Computed values

- NbNi₆Al(211) surface (space group Pm3̄m, no. 221), nonmagnetic calculation: r²SCAN specific surface energy 2.6 J m⁻²
- ThHf₂O₆ (space group C2/m, no. 12): HSE magnetic moment 0.0 μB per atom
- Lu₄C₃ (space group I4̄3d, no. 220): r2SCAN+rVV10 mass density 11.32 g/cc, decomposition energy ΔEd (compound minus competing phases) -24 meV atom⁻¹, cohesive energy (E_coh) 6.47 eV/atom
- WCo₅ (space group P6₃/mmc, no. 194): r²SCAN maximum local magnetic moment 2.09 μ_B, Js 0.91 T, absolute DOS spin polarization at EF 53 %, energy gain of the FM state over the most stable alternative spin configuration 4 meV per magnetic atom
- Ir₁₉Al₁₇Si₂₅ (space group Imm2, no. 44): r²SCAN ΔHf -0.6 eV/atom
- yttrium carbodiimide (space group R3̄c, no. 167): HSE calculated E_gap 5.2 eV
- Rb₃NbTeS₃ (space group Pnma, no. 62): DD-RSH-CAM with spin-orbit coupling calculated difference between the lowest direct and fundamental band gaps (E_dir − Eg) in DD-RSH-CAM 0.02 eV
- W2AlB2 (space group P42/nmc): r²SCAN ΔHf -0.3 eV/atom
- PtGaSi (space group P4/nmm, no. 129): r²SCAN ΔHf -0.6 eV/atom
- Cr16H (space group P-4m2), no spin: r²SCAN mass density 7.52 g/cc, cohesive energy (E_coh) 3.14 eV/atom, DOS(EF) 0.526 per eV per atom
- PdSnTe (space group P2₁3, no. 198): r²SCAN shear modulus μ 34 GPa, tensile modulus 90 GPa
- FeAsO₄·H₂O (space group C2/c, no. 15): r2SCAN+U calculated E_gap 2.4 eV